DFT results

Q: What does HISS give for N_O with an additional H near the a-SiO2/a-InGaZnO4 interface, model 2 (3.5 Å deep in a-InGaZnO4, measured from interface 2) (remark: one site in one model; a metastable level in HSE06; the passivant doesn't stay bonded at the defect; includes a wider rearrangement of the stack; an unsure charge correction; its depth differs with its charge; the same calculation in HSE06 missed its lab check)?
A: The thermodynamic charge-state transition energy (+6/+5) measured from the valence band top of amorphous InGaZnO4 is 1.45 eV, the thermodynamic charge-state transition energy (+5/+4) measured from the valence band top of amorphous InGaZnO4 is 1.42 eV and the thermodynamic charge-state transition energy (+4/+3) measured from the valence band top of amorphous InGaZnO4 is 1.74 eV.